Simulation summary

With r2SCAN+U, we obtain for FeK₃As₂O₆ in P-3m1, no. 164 a net spin moment of 0.00 μB per atom.

With DFT-r2SCAN, we obtain for TaCo₃Zn₂ intermetallic in Cmmm, no. 65 a net spin moment of 0.00 μB per atom.

Calculations on V₂RuPt₈ intermetallic in C2/m, no. 12 with DFT-r2SCAN yield a net spin moment of 0.04 μB per atom.

With r2SCAN+U, we obtain for the calcium tungsten molybdenum oxide Ca₂WMoO₆ in C2/m, no. 12 a net spin moment of 0.20 μB per atom.